Crystal  Space group  Theory  Calculated band gap [eV]
Cs4Pb4I3Cl9  Pm  DFT (r2SCAN)  3.03